DFT results

dimerized Ge(100) (2×1) fully covered by OH/H pairs, one per dimer, with the OH groups in line along one side of the row, surface Ge atom (bonded to 3 Ge, and to Cl of the adsorbate; 1.7 Å below the adsorbate-free surface's top heavy atom) beside reacted HfCl4 (split into Cl3HHfO (with OH from the slab, on O) and Cl (on Ge)), adsorption density 0.78 nm⁻² by HSE06 ΔSCF on r²SCAN+rVV10 geometries (remark: its lab check passed, but had no case like this; a 3p hole stands in for the 3d one; other products may be lower) -> Ge 3d5/2 binding energy (referenced to the vacuum level of the adsorbate-free surface, calibrated to one measured line) 34.62 eV, Ge 3d5/2 relative binding energy (substrate line set to zero) 0.66 eV